Crystal  Space group  System  observed  Method  Remark  Result
ordered Sn0.5Ge0.5O2  Cmmm  -  -  mBJ  -  threshold energy for strong absorption (10 per micrometer) 5.128 eV; reflectance R at λ = 589 nm 8.839 %; optical constant n at 589 nm 1.846; extinction coefficient κ (λ = 589 nm) 0.000; optical constant n at 193 nm 2.032; extinction coefficient κ (λ = 193 nm) 0.254
RbKCu2C4  Pmmm  2 + 2 superlattice  -  DFT (PBEsol)  -  threshold energy for strong absorption (10 per micrometer) 2.230 eV; reflectance R at λ = 589 nm 21.26 %; optical constant n at 589 nm 2.690; extinction coefficient κ (λ = 589 nm) 0.222; optical constant n at 193 nm 1.545; extinction coefficient κ (λ = 193 nm) 0.547
Ga2S2Te  I4_1md  -  -  TASK  -  threshold energy for strong absorption (10 per micrometer) 3.632 eV; reflectance R at λ = 589 nm 17.27 %; optical constant n at 589 nm 2.422; extinction coefficient κ (λ = 589 nm) 0.000; optical constant n at 193 nm 2.210; extinction coefficient κ (λ = 193 nm) 1.447
GeO4Ti  I4_1/a  -  -  DFT (PBEsol)  -  threshold energy for strong absorption (10 per micrometer) 2.774 eV; reflectance R at λ = 589 nm 23.06 %; optical constant n at 589 nm 2.848; extinction coefficient κ (λ = 589 nm) 0.000; optical constant n at 193 nm 2.229; extinction coefficient κ (λ = 193 nm) 1.701
AsB2P  P-4m2  3 + 3 superlattice  -  MGGAC  -  threshold energy for strong absorption (10 per micrometer) 4.145 eV; reflectance R at λ = 589 nm 24.54 %; optical constant n at 589 nm 2.963; extinction coefficient κ (λ = 589 nm) 0.001; optical constant n at 193 nm 5.073; extinction coefficient κ (λ = 193 nm) 2.878
PbSeS  P2/m  1 + 1 superlattice  -  DFT-LDA  -  threshold energy for strong absorption (10 per micrometer) 0.881 eV; reflectance R at λ = 589 nm 37.12 %; optical constant n at 589 nm 3.560; extinction coefficient κ (λ = 589 nm) 1.361; optical constant n at 193 nm 1.370; extinction coefficient κ (λ = 193 nm) 1.784
CZn2  Fm-3m  -  -  DFT-LDA  -  threshold energy for strong absorption (10 per micrometer) 1.598 eV; reflectance R at λ = 589 nm 40.78 %; optical constant n at 589 nm 4.232; extinction coefficient κ (λ = 589 nm) 1.100; optical constant n at 193 nm 2.188; extinction coefficient κ (λ = 193 nm) 3.103
cubic calcium titanium trioxide  -  -  CaTiO3 (perovskite, Pnma): refractive index = 2.34 (at 589 nm)  SOGGA  -  threshold energy for strong absorption (10 per micrometer) 2.697 eV; reflectance R at λ = 589 nm 22.89 %; optical constant n at 589 nm 2.834; extinction coefficient κ (λ = 589 nm) 0.001; optical constant n at 193 nm 2.135; extinction coefficient κ (λ = 193 nm) 1.195
Mg3S2Se2Zn  Cmm2  1 + 1 superlattice  -  GW (G0W0 from PBEsol)  -  threshold energy for strong absorption (10 per micrometer) 4.761 eV; reflectance R at λ = 589 nm 13.23 %; optical constant n at 589 nm 2.143; extinction coefficient κ (λ = 589 nm) 0.000; optical constant n at 193 nm 2.949; extinction coefficient κ (λ = 193 nm) 1.116
CaMgPN3  Cm  2 + 2 superlattice  -  DFT (PBEsol)  -  threshold energy for strong absorption (10 per micrometer) 4.073 eV; reflectance R at λ = 589 nm 15.46 %; optical constant n at 589 nm 2.296; extinction coefficient κ (λ = 589 nm) 0.000; optical constant n at 193 nm 2.457; extinction coefficient κ (λ = 193 nm) 1.143
ordered Sc0.5In0.5N  Cmmm  1 + 1 superlattice  -  GAM  -  threshold energy for strong absorption (10 per micrometer) 3.006 eV; reflectance R at λ = 589 nm 23.50 %; optical constant n at 589 nm 2.882; extinction coefficient κ (λ = 589 nm) 0.021; optical constant n at 193 nm 1.536; extinction coefficient κ (λ = 193 nm) 2.101
AlCu2O4Sc  R-3m  1 + 1 superlattice  -  DSH  doubtful: differences from other cells or methods may come from unequal k-meshes, smearings or other settings  threshold energy for strong absorption (10 per micrometer) 4.766 eV; reflectance R at λ = 589 nm 12.29 %; optical constant n at 589 nm 2.080; optical constant n at 193 nm 2.454; extinction coefficient κ (λ = 193 nm) 1.659
germanium(IV) selenide  P4_2/nmc  -  GeSe2 (phase not stated): refractive index = 3.32 (at 589 nm, greatest principal value)  TASK  -  threshold energy for strong absorption (10 per micrometer) 3.296 eV; reflectance R at λ = 589 nm 21.32 %; optical constant n at 589 nm 2.709; extinction coefficient κ (λ = 589 nm) 0.124; optical constant n at 193 nm 2.163; extinction coefficient κ (λ = 193 nm) 1.940
Cd2Cs2LaS6Sc  C2/m  1 + 1 superlattice  -  SOGGA  -  threshold energy for strong absorption (10 per micrometer) 2.797 eV; reflectance R at λ = 589 nm 21.76 %; optical constant n at 589 nm 2.749; extinction coefficient κ (λ = 589 nm) 0.000; optical constant n at 193 nm 2.048; extinction coefficient κ (λ = 193 nm) 1.594
AuO  C2/m  -  -  DFT (r2SCAN)  -  threshold energy for strong absorption (10 per micrometer) 0.717 eV; reflectance R at λ = 589 nm 37.29 %; optical constant n at 589 nm 3.338; extinction coefficient κ (λ = 589 nm) 1.572; optical constant n at 193 nm 1.934; extinction coefficient κ (λ = 193 nm) 1.451
AlGaInN4Sc  P1  2 + 2 superlattice  -  DFT (PBEsol)  doubtful: the cells may differ in a second way, such as a distortion that only some of them made, so their differences needn't come from the stated change  threshold energy for strong absorption (10 per micrometer) 3.458 eV